Simulation summary

Ba2OS in R-3m | PBEsol | lattice constant a: 4.161 Å | lattice constant c: 20.69 Å | density: 5.182 g/cm³ | mean distance to the nearest neighbour: 2.897 Å | shortest distance between two atoms: 2.831 Å
trigonal ZrWS$_3$Se in P3m1, No. 156, substitutional Re on the W site (Re$_\text{W}$), 1 in 4 | rev-vdW-DF2 | substitution energy: 1.33 eV
monoclinic Ca$_3$ZnCu$_2$O$_6$ in P2/m, No. 10, substitutional N on the O site (N$_\text{O}$) (site 3 of 4), 8.33% N | r2SCAN | density of states within about 0.4 eV of the Fermi level: 0.248 states/eV per atom
tetragonal rutile VO$_2$, (100) face, 11.3 Å film | HSEsol | theoretical band gap: 0.00 eV; vs measured: bulk VO2 (monoclinic M1, P21/c): optical gap = 0.6 eV
SiO$_2$, film, in (0001) orientation,, about 9 Å thick | HSE06@PBE | electron affinity: 4.11 eV
orthorhombic HfSnO$_4$ in Cmmm, No. 65, (100) face, 6.7 Å film | r2SCAN | electron affinity: 5.67 eV
tetragonal KNb$_4$O$_5$F in P4/mmm, No. 123 | PBEsol | density of states within about 0.4 eV of the Fermi level: 0.236 states/eV per atom
monoclinic Ag$_2$PdP$_2$O$_7$ in C2/c, No. 15, substitutional F on the O site (F$_\text{O}$) (site 2 of 4), 1 in 14 | revPBE (remark: doubtful: it includes the strain energy of another functional's geometry) | substitution energy: 1.02 eV